Calculated properties

transition state of the gas-phase ligand exchange Ru(CH3)Cp(CO)2 + GeH4 → RuHCp(CO)2 + GeH3CH3, singlet path, step 2 of 2 / ωB97X-D3(BJ) / length of the Ru–C bond that is cleaved in the reaction: 2.17 Å / Mayer bond order of the Ru–C bond broken in the reaction: 0.63 / length of the Ge–H bond that is cleaved in the reaction: 2.42 Å / Mayer bond order of the Ge–H bond broken in the reaction: 0.07 / Ru–H distance (bond formed in the reaction): 1.55 Å / MBO(Ru–H) for the bond formed during the reaction: 0.85